Calculated properties

bare Ir(111), Cl atom (bonded to 3 Ir of the surface) of the adsorbed product of the step MoCl5 → MoCl4* + Cl*, coverage 0.98 per nm² by RPBE ΔSCF on r²SCAN+rVV10 geometries (remark: not checked against measurements; the product may have lower forms) -> core-level Cl 2p3/2 binding-energy shift (relative to Cl bonded to H in gaseous HCl, after adding the adsorbate-free surface's work function) -3.29 eV
amorphous SiO2 with a surface OH density of 4.1 nm⁻², Cl atom (in Cl3Nb; bonded to Nb; accepting an H bond from O; Cl-Nb 2.37 Å) of the adsorbed product of the step O-H* + O-NbCl4* → (O)2NbCl3* + HCl (earlier: NbCl5 binds at O-H and loses Cl as HCl), adsorption density 0.69 nm⁻² by PBEsol ΔSCF on r²SCAN+rVV10 geometries (remark: not checked against measurements; one small patch, and a learned potential made the glass; the surface is metastable, as it has a lower form; the product may have lower forms) -> core-level Cl 2p3/2 binding-energy shift (relative to Cl bonded to Nb in gaseous NbCl5, a mean over 5 such atoms) -1.13 eV
clean RuAl(110) surface, Cl atom (bonded to Ta, and to Ru of the surface; one of 4 alike) of intact adsorbed TaCl5, adsorption density 1.00 nm⁻² by PBEsol ΔSCF on r²SCAN+rVV10 geometries (remark: not checked against measurements; at best metastable, as a reacted form is lower) -> core-level Cl 2p3/2 binding-energy shift (relative to Cl bonded to Ta in gaseous TaCl5, a mean over 5 such atoms, after adding the adsorbate-free surface's work function) -2.31 eV
clean InP(110) surface, Cl atom (bonded to Si, and to In of the surface) of intact adsorbed SiMe3Cl, adsorption density 0.68 nm⁻² by r²SCAN ΔSCF on r²SCAN+rVV10 geometries (remark: not checked against measurements) -> core-level Cl 2p3/2 binding-energy shift (relative to Cl bonded to Si in gaseous SiMe3Cl) -0.41 eV, initial-state part of the Cl 2p3/2 shift (relative to Cl bonded to Si in gaseous SiMe3Cl) 1.45 eV, final-state (screening) part of the Cl 2p3/2 shift (relative to Cl bonded to Si in gaseous SiMe3Cl) -1.86 eV
(001)-oriented monoclinic HfO2 after surface hydroxylation (7.6 × 10¹⁴ OH/cm² in bridging sites), Cl atom (bonded to Hf; one of 2 alike) of intact adsorbed HfCl4, adsorption density 0.95 nm⁻² by PBEsol ΔSCF on r²SCAN+rVV10 geometries (remark: not checked against measurements; partly dissociated, with a bond stretched by over 18%) -> core-level Cl 2p3/2 binding-energy shift (relative to Cl bonded to Hf in gaseous HfCl4) -3.10 eV
uncovered (100) face of Si0.5Ge0.5, reconstructed into asymmetric dimers with primitive (2×2) periodicity, Cl atom (in Cl5Si2; bonded to Si; Cl-Si 2.10 Å) of reacted Si2Cl6 (split into Cl5Si2 (on Ge) and Cl (on Si)), adsorption density 0.82 nm⁻² by PBEsol ΔSCF on r²SCAN+rVV10 geometries (remark: not checked against measurements; one random arrangement of the alloy; other products may be lower) -> core-level Cl 2p3/2 binding-energy shift (relative to Cl bonded to Si in gaseous Si2Cl6) -1.35 eV
hydroxyl-covered hexagonal La2O3(0001) bearing 10.0 OH groups per square nanometer, Cl atom (bonded to La of the surface; accepting 4 H bonds from O) of reacted SiCl4 (split into Cl3Si (on O) and Cl (on La)), adsorption density 0.83 nm⁻² by r²SCAN ΔSCF on r²SCAN+rVV10 geometries (remark: not checked against measurements; one of several forms of this termination; the surface is metastable, as it has a lower form; other products may be lower; a little less sure, as it converged slowly) -> core-level Cl 2p3/2 binding-energy shift (relative to Cl bonded to Si in gaseous SiCl4) -5.66 eV, final-state (screening) part of the Cl 2p3/2 shift (relative to Cl bonded to Si in gaseous SiCl4) -1.50 eV
amorphous InGaZnO4 with a surface OH density of 6.9 nm⁻², Cl atom (in Cl3HOTa; bonded to Ta) of the adsorbed product of the step O-TaCl4* + H2O → O-TaCl3(OH)* + HCl (earlier: TaCl5 binds at O-H and loses Cl as HCl), adsorption density 0.86 nm⁻² by r²SCAN ΔSCF on r²SCAN+rVV10 geometries (remark: not checked against measurements; one small patch, and a learned potential made the glass; the surface is metastable, as it has a lower form; the product may have lower forms) -> core-level Cl 2p3/2 binding-energy shift (relative to Cl bonded to Ta in gaseous TaCl5, a mean over 5 such atoms) -1.92 eV, initial-state part of the Cl 2p3/2 shift (relative to Cl bonded to Ta in gaseous TaCl5, a mean over 5 such atoms) -1.20 eV, final-state (screening) part of the Cl 2p3/2 shift (relative to Cl bonded to Ta in gaseous TaCl5, a mean over 5 such atoms) -0.72 eV
bare anatase TiO2(101), Cl atom (bonded to Al, and to Ti of the surface; one of 2 alike) of intact adsorbed AlCl3, coverage 0.86 per nm² by r²SCAN ΔSCF on r²SCAN+rVV10 geometries (remark: not checked against measurements) -> core-level Cl 2p3/2 binding-energy shift (relative to Cl bonded to Al in gaseous AlCl3) -1.95 eV, initial-state part of the Cl 2p3/2 shift (relative to Cl bonded to Al in gaseous AlCl3) -0.39 eV, final-state (screening) part of the Cl 2p3/2 shift (relative to Cl bonded to Al in gaseous AlCl3) -1.56 eV
pristine (10-10)-oriented slab of wurtzite-phase ZnO, Cl atom (in Cl3Si; bonded to Si, and to Zn of the surface) of the adsorbed product of the step SiCl3* → SiCl2* + Cl* (earlier: Si2Cl6 dissociates at its bond to SiCl3; SiCl3 = trichlorosilyl), adsorption density 0.75 nm⁻² by PBEsol ΔSCF on r²SCAN+rVV10 geometries (remark: not checked against measurements; the product may have lower forms) -> core-level Cl 2p3/2 binding-energy shift (relative to Cl bonded to Si in gaseous Si2Cl6) -1.79 eV
(111)-oriented CoSi2 with a bare surface ending in the atomic planes Si, Co, Si, Cl atom (bonded to Si and Co of the surface; one of 2 alike) of intact adsorbed SnCl4, adsorption density 0.91 nm⁻² by PBEsol ΔSCF on r²SCAN+rVV10 geometries (remark: not checked against measurements; partly dissociated, with a bond stretched by over 18%; at best metastable, as a reacted form is lower) -> core-level Cl 2p3/2 binding-energy shift (relative to Cl bonded to Sn in gaseous SnCl4, after adding the adsorbate-free surface's work function) -2.16 eV
clean Y2O3(111) (bixbyite, space group Ia-3), Cl atom (bonded to 3 Y of the surface) of reacted SiMe3Cl (split into C3H9Si (on O and Y) and Cl (on Y)), adsorption density 0.52 nm⁻² by PBEsol ΔSCF on r²SCAN+rVV10 geometries (remark: not checked against measurements; other products may be lower) -> core-level Cl 2p3/2 binding-energy shift (relative to Cl bonded to Si in gaseous SiMe3Cl) -2.07 eV